Calculated properties

According to r2SCAN+rVV10, the reaction C4H12NOSi* + H* → C4H13NOSi at a full inhibitor layer of bis(dimethylamino)dimethylsilane (bound by SiMe2(NMe2)2 + H* → SiC4H12N* + C2H7N; 2.1 per nm²) on amorphous SiO2 with 4.1 OH per nm² (1.45 nm² cell) (remark: one patch of a glass that a learned potential made; the slab has a lower form) has a partial charge of the reacting Si atom at the transition state from Bader analysis of 3.32 e and a partial charge of the reacting H atom at the transition state from Bader analysis of 0.67 e. At the r2SCAN+rVV10 level, the reaction Mo(CO)6 → MoC6O6(NH2)* (in which the surface's Si-N bond parts, with what it took from the surface in brackets) at a full inhibitor layer of CF3COOH (bound by CF3COOH + NH2* → C2O2F3* + NH3; 3.4 per nm²), less one molecule per cell, on a-Si3N4 with an areal density of 4.3 per nm² for NH2 and 4.3 per nm² for NH (surface cell area 1.16 nm²) (remark: one patch of a glass that a learned potential made; the slab has a lower form) shows a partial charge of the reacting Si atom at the transition state from Bader analysis of 3.17 e, a partial charge of the reacting N atom at the transition state from Bader analysis of -1.66 e, a partial charge of the reacting C atom at the transition state from Bader analysis of 0.92 e and a partial charge of the reacting O atom at the transition state from Bader analysis of -1.30 e.